DFT results

## melt-quenched amorphous O$_{62.5}$Al$_{25}$Hf$_{12.5}$, lutetium replacing hafnium
hybrid DFT (HSE06) results
remark: this method missed its lab check; a learned potential made the glass
standard deviation of the vertical 0 → -1 trap level above the valence band edge, taken over sites: 0.26 eV

## melt-quenched amorphous O$_{60}$La$_{40}$, lutetium replacing lanthanum
hybrid DFT (HSE06) results
remark: this method missed its lab check; a learned potential made the glass
standard deviation of the vertical +1 → 0 trap level above the valence band edge, taken over sites: 0.63 eV

## amorphous ZrO2, C on O's site
hybrid DFT (HSE06) results
remark: this method missed its lab check; a learned potential made the glass
standard deviation of the vertical +2 → +1 trap level above the valence band edge, taken over sites: 0.34 eV
standard deviation of the vertical +1 → +2 trap level above the valence band edge, taken over sites: 0.41 eV
standard deviation of the vertical +1 → 0 trap level above the valence band edge, taken over sites: 0.40 eV
standard deviation of the vertical 0 → +1 trap level above the valence band edge, taken over sites: 0.25 eV
standard deviation of the vertical -1 → 0 trap level above the valence band edge, taken over sites: 0.16 eV
standard deviation of the vertical -1 → -2 trap level above the valence band edge, taken over sites: 0.19 eV

## melt-quenched amorphous O$_{66.67}$Ge$_{33.33}$, phosphorus replacing oxygen
hybrid DFT (HSE06) results
remark: this method missed its lab check; a learned potential made the glass
standard deviation of the vertical 0 → +1 trap level above the valence band edge, taken over sites: 0.46 eV
standard deviation of the vertical -1 → 0 trap level above the valence band edge, taken over sites: 0.77 eV

## melt-quenched amorphous N$_{57.14}$Si$_{42.86}$, arsenic replacing nitrogen
hybrid DFT (HSE06) results
remark: this method missed its lab check in oxides; a learned potential made the glass; only 2 of 6 sites gave a value
standard deviation of the vertical -1 → 0 trap level above the valence band edge, taken over sites: 0.73 eV

## melt-quenched amorphous O$_{45.45}$Hf$_{18.18}$Si$_{18.18}$N$_{18.18}$, lead replacing hafnium
hybrid DFT (HSE06) results
remark: this method missed its lab check in oxides; a learned potential made the glass; only 3 of 6 sites gave a value
standard deviation of the vertical -2 → -1 trap level above the valence band edge, taken over sites: 0.36 eV

## melt-quenched amorphous O$_{63.64}$Zr$_{18.18}$Al$_{18.18}$, cobalt at an interstitial site
hybrid DFT (HSE06) results
remark: this method missed its lab check; a learned potential made the glass; often inside a band
standard deviation of the vertical +2 → +3 trap level above the valence band edge, taken over sites: 0.34 eV

## melt-quenched amorphous O$_{45.45}$Si$_{36.36}$N$_{18.18}$, indium replacing silicon
hybrid DFT (HSE06) results
remark: this method missed its lab check in oxides; a learned potential made the glass; HSE06 spreads holes too much in silica
standard deviation of the vertical 0 → -1 trap level above the valence band edge, taken over sites: 0.51 eV
standard deviation of the vertical -2 → -1 trap level above the valence band edge, taken over sites: 1.35 eV

## melt-quenched amorphous O$_{66.67}$Hf$_{33.33}$, vanadium replacing hafnium
hybrid DFT (HSE06) results
remark: this method missed its lab check; a learned potential made the glass; often inside a band
standard deviation of the vertical -1 → -2 trap level above the valence band edge, taken over sites: 0.27 eV

## melt-quenched amorphous O$_{66.67}$Sn$_{33.33}$, holes trapped by the film itself
hybrid DFT (HSE06) results
remark: this method missed its lab check; a learned potential made the glass; often inside a band
standard deviation of the vertical +1 → 0 trap level above the valence band edge, taken over sites: 0.37 eV

## amorphous La2Si2O7, V on La's site
hybrid DFT (HSE06) results
remark: this method missed its lab check; a learned potential made the glass
standard deviation of the vertical +2 → +1 trap level above the valence band edge, taken over sites: 0.83 eV
standard deviation of the vertical +1 → +2 trap level above the valence band edge, taken over sites: 0.38 eV
standard deviation of the vertical +1 → 0 trap level above the valence band edge, taken over sites: 0.70 eV
standard deviation of the vertical 0 → +1 trap level above the valence band edge, taken over sites: 0.37 eV
standard deviation of the vertical -1 → 0 trap level above the valence band edge, taken over sites: 0.32 eV

## melt-quenched amorphous O$_{66.67}$Hf$_{16.67}$Si$_{16.67}$, tin replacing silicon
hybrid DFT (HSE06) results
remark: this method missed its lab check; a learned potential made the glass; only 3 of 6 sites gave a value
standard deviation of the vertical 0 → -1 trap level above the valence band edge, taken over sites: 0.33 eV

## melt-quenched amorphous O$_{75}$W$_{25}$, silver at an interstitial site
hybrid DFT (HSE06) results
remark: this method missed its lab check; a learned potential made the glass; often inside a band
standard deviation of the vertical +1 → +2 trap level above the valence band edge, taken over sites: 0.20 eV

## amorphous SrTiO3, interstitial N
hybrid DFT (HSE06) results
remark: this method missed its lab check; a learned potential made the glass
standard deviation of the vertical -3 → -2 trap level above the valence band edge, taken over sites: 0.21 eV

## melt-quenched amorphous O$_{63.64}$La$_{18.18}$Hf$_{18.18}$, lead replacing hafnium
hybrid DFT (HSE06) results
remark: this method missed its lab check; a learned potential made the glass; only 2 of 6 sites gave a value
standard deviation of the vertical +1 → 0 trap level above the valence band edge, taken over sites: 0.27 eV

## melt-quenched amorphous O$_{66.67}$Si$_{33.33}$, magnesium replacing silicon
hybrid DFT (HSE06) results
remark: this method missed its lab check; a learned potential made the glass; HSE06 spreads holes too much in silica; often inside a band
standard deviation of the vertical 0 → -1 trap level above the valence band edge, taken over sites: 0.18 eV